At the PET-OMAD-S (machine-learned potential) level, AlBNAs in R3m (on the lattice of AlBNP) (remark: without LO-TO splitting) shows a highest zone-center phonon of 916 cm⁻¹.